Computed values

| Crystal | Symmetry | System | Method | WF [eV] |
|---|---|---|---|---|
| tetragonal PtS4Y5(100) | I4/mmm, #139 | d_slab = 7.8 Å | vdW-DF-cx | 2.66 |
| tetragonal Mg5Pd4Sn(110) | P4/mmm, #123 | d_slab = 8.8 Å | BEEF-vdW | 4.16 |
| cubic HgMgTlY(110) | F-43m, #216 | d_slab = 7.6 Å | r²SCAN | 3.90 |
| monoclinic Ni2Si4Zr3(010) | C2/m, #12 | d_slab = 7.8 Å | r²SCAN | 4.35 |
| tetragonal Ba3O6Ti2(101) | I4/mmm, #139 | d_slab = 11.7 Å | r²SCAN | 1.96 |
| Sr2MgZn | P4/mmm | (110) surface, 5.5 Å film | r2SCAN+SOC | 2.63 |
| TaNi2Al3 | P4/mmm | (110) surface, 8.1 Å film | PBEsol | 4.56 |
| monoclinic Nb2PtS8Sn | Pm, #6 | nanosheet, 2L | HSE06 | 6.01 |